First-principles data

Task: estimate the MACE-MPA-0 (machine-learned potential) result for Cu1 F3 Tl1 [Pm-3m].
Answer: isotropic aggregate V_P 3.600 km/s, polycrystalline transverse sound velocity 1.726 km/s and Debye temperature (elastic) 237.3 K

Task: estimate the AK13 result for H1 O1 Sc1 Se1 [Cmc2_1].
Answer: computed minimum vertical band gap 2.850 eV

Q: What does hybrid DFT (HSE06) give for As3 Ge1 Nb2 [P-4m2]?
A: The bulk elastic modulus is 152 GPa.

Q: What does DFT (PBEsol) give for Nb1 Ni2 [Immm] (remark: without LO-TO splitting)?
A: The highest optical phonon frequency at Γ is 243 cm⁻¹.

Q: What does BEEF-vdW give for Ag2 Au1 In1 Sc4 [R-3m]?
A: The ΔH_f is -0.42 eV per atom.

Q: What does hybrid DFT (HSE06) give for Hg1 S2 Te3 Zn4 [Cm]?
A: The volume is 26.2 Å³/atom.

Q: What does r²SCAN+rVV10 give for At1 I7 Sn4 [Cm] (fixed Pb4AtI7 cell)?
A: The CBM effective mass is 0.33 mₑ.

Task: estimate the DFT (r2SCAN) result for Mn1 Se1 [P-3m1] (+2% (0001) biaxial strain, out-of-plane dimension fixed).
Answer: maximum atom-resolved spin moment 4.224 μ_B